First-principles data

r²SCAN+rVV10 run on α-MoO₃, interstitial Al atom (remark: this charge state isn't settled) finished: shortest Al–O bond length, q = +3 = 1.77 Å, shortest Al–O bond length, q = +2 = 1.76 Å, shortest Al–O bond length, q = +1 = 1.77 Å